Simulation summary

HSE06 run on WLi3O4 (P-1, no. 2) finished: calculated electronic band gap = 2.03 eV
AFQMC on cohesion (against r2SCAN+rVV10) run on LiGaSnSe4 (I-4) finished: change in cohesive energy on going from DFT to auxiliary-field QMC = -0.05 eV atom⁻¹
r2SCAN+U run on Li11Mn12B12O36 (P1, no. 1) finished: density = 3.31 g/cm3, E_hull (compound itself excluded from the hull) = 19 meV atom⁻¹
r2SCAN run on BaSrMo2O6 (Fm-3m) finished: max. atomic moment = 0.80 μB, saturation magnetic polarisation Js = 0.00 T, absolute spin polarisation at the Fermi level = 0.00 %, energy advantage of parallel spin alignment over the best alternative arrangement = -111 meV per magnetic atom